Computed values

HgIn (R-3m) by DFT (PBE) -> DOS within ~0.2 eV of EF 0.418 states/eV per atom, average vF 12.08 10⁵ m/s
ordered PtGe0.5Si0.5, (010) thin film, with a thickness of about 12 Å, orientation given in the ordered crystal's own axes by DFT (PBE) -> DOS within ~0.2 eV of EF 0.448 states/eV per atom
Ga2InAs3 (Cmc21) by DFT (PBEsol) -> lattice parameter a 4.088 Å, cell parameter along the b axis 21.35 Å, cell parameter along the c axis 6.721 Å, crystallographic density Dx 5.424 g/cc, mean nearest-neighbour (NN) spacing 2.477 Å, shortest interatomic distance 2.441 Å
lanthanum yttrium oxide (LaYO3) (P21/m), (010) surface plane, 3.7 Å slab by DFT-LDA -> mean nearest-neighbour (NN) spacing 2.162 Å, geometric slab thickness excluding atomic radii 2.351 Å, shortest interatomic distance 2.089 Å
ordered In0.4Ga0.6As (R3m) by DFT (PBEsol) -> formation energy per atom -0.24 eV atom⁻¹
HgCd2SeTe2 (P3m1), As substitutional on Se, 1/4 substitution by revPBE (remark: doubtful) -> total magnetic moment per cell 0.103 Bohr magnetons, largest single-site spin moment (m_max) 0.025 Bohr magnetons
chromium tribromide (CrBr3), nanosheet by HSE06 hybrid DFT -> electron affinity 4.33 eV
B2 cobalt aluminide (Pm-3m) by MACE-MPA-0 (machine-learned potential) -> volume per atom 11.6 Å^3/atom
ordered MoS1.25Se0.25Te0.5 (P3m1), neutral Mo monovacancy (site 4 of 4), 36-site supercell by rev-vdW-DF2 -> avg. 1NN radial relaxation around the defect (+ outward, − inward) 0.028 Å, maximum displacement of a host atom from its unrelaxed position 0.154 Å
WMoS3Se (Cm), sheet, 2 layers by r2SCAN+D3(BJ) (remark: doubtful) -> electron affinity 4.73 eV
ordered Mg0.5Zn0.5O (Pmc21), (010) surface plane, 22.4 Å slab by DFT (PBEsol) -> ionization potential (IP) 5.16 eV
ordered In0.5Ga0.5P (P3m1), Cd substitutional on In (site 1 of 2), 12.5% Cd substitution by DFT (PBEsol) -> lattice parameter a 7.966 Å, cell parameter along the c axis 6.575 Å, mean dopant–neighbour distance over the 4 closest atoms 2.502 Å, ΔV_atom/V_atom -0.386 %
rock-salt aluminum arsenide (Fm-3m), neutral As antisite on the Al site, in the aluminum-rich limit, using a cell of 54 atoms by DFT (PBEsol) -> E_form 1.34 eV
Al3AuHf2 (R-3m), Zr substitutional on Hf, 12.5% Zr substitution by DFT-LDA -> lattice parameter a 5.243 Å, cell parameter along the c axis 12.62 Å, mean dopant–neighbour distance over the 16 closest atoms 3.094 Å, ΔV_atom/V_atom 0.292 %
Mn2VSi (Fm-3m), (110) surface plane, 7.9 Å slab by DFT (PBEsol) (remark: doubtful) -> DOS within ~0.2 eV of EF 0.706 states/eV per atom, spin polarisation in the vicinity of the Fermi level -26.51 %, largest single-site spin moment (m_max) 1.732 Bohr magnetons
CsRb, (010) film, about 13 Å thick (on the ordered crystal's own axes), with Ba for the outermost Cs by PBE+D3(BJ) -> WF 2.36 eV
TiSiN2O (P1), neutral Si-on-Ti antisite, 30-atom cell by DFT-LDA -> avg. 1NN radial relaxation around the defect (+ outward, − inward) -0.149 Å, maximum displacement of a host atom from its unrelaxed position 0.239 Å
Ti2HfN3 (I4/mmm), O substitutional on N (next to 4 Hf and 2 Ti), 1/15 substitution by DFT (PBEsol) -> DOS within ~0.4 eV of EF 0.384 states/eV per atom
Mo3NbS8 (P-6m2), neutral S interstitial, 36-site supercell by optB88-vdW -> DOS within ~0.4 eV of EF 0.192 states/eV per atom
molybdenum trisulfide (MoS3) (Imma), neutral Mo monovacancy, in the molybdenum-rich limit, using a cell of 32 atoms by DFT (PBEsol) -> E_form 2.88 eV
rutile GeO2 (P42/mnm), (100) surface, 8.9 Å film by r2SCAN meta-GGA -> surface formation energy 1.23 J m-2
germanium (Ge), (111) surface plane, hydrogen-terminated film, 16.6 Å thick by r2SCAN meta-GGA -> electron affinity 4.11 eV
GeSSe, Ga substitutional on Ge (next to 2 S and 4 Se) in a sheet, 1/16 substitution by r2SCAN+D3(BJ)-ATM -> computed ε(lowest unoccupied) − ε(highest occupied) 0.000 eV
infinite-layer CuCaO2, neutral Cu monovacancy, 32-site supercell by DFT (PBEsol) -> avg. 1NN radial relaxation around the defect (+ outward, − inward) 0.106 Å, maximum displacement of a host atom from its unrelaxed position 0.128 Å
InGaAl2P4 (Pm), neutral P-on-Ga antisite, 32-atom cell by HSE06@PBE -> computed largest gap near EF 0.884 eV, computed ε(lowest unoccupied) − ε(highest occupied) 0.884 eV
ordered W0.5Mo0.5Se1.5Te0.5 (P3m1), neutral W monovacancy, 24-site supercell by DFT-LDA (remark: doubtful: the moment doesn't fit the electron count, so bands are partly filled on this k-mesh) -> total magnetic moment per cell 0.736 Bohr magnetons, largest single-site spin moment (m_max) 0.112 Bohr magnetons
cadmium telluride (CdTe), (110) surface plane, 18.4 Å slab by DFT (PBE) -> electron affinity 4.03 eV; vs measured: CdTe (zinc blende, F-43m): electron affinity 4.3 eV
indium monotelluride (InTe) (C2/m), (110) surface plane, 16.6 Å slab by r2SCAN meta-GGA -> ionization potential (IP) 5.35 eV
NbPSe (Immm), (100) surface plane, 8.6 Å slab by DFT (PBEsol) -> mean nearest-neighbour (NN) spacing 2.448 Å, geometric slab thickness excluding atomic radii 8.002 Å, shortest interatomic distance 2.214 Å
InScGa2O6 (P1) by r2SCAN meta-GGA -> formation energy per atom -2.35 eV atom⁻¹
Al2CS (R-3m), (11-20) surface plane, 8.0 Å slab by PET-MAD-S 1.6 (machine-learned potential) -> surface formation energy 1.75 J m-2
Ge2MoSiO6, nanosheet by rVV10 -> largest single-site spin moment (m_max) 1.671 Bohr magnetons